Calculated properties

Crystal  Symmetry  Theory  Atomic volume [Å³ per atom]
Ni₂GeSi₃  P4/nmm  r2SCAN meta-GGA  13.6
TiHf₅Te₄  Cmmm  r²SCAN+D4  24.8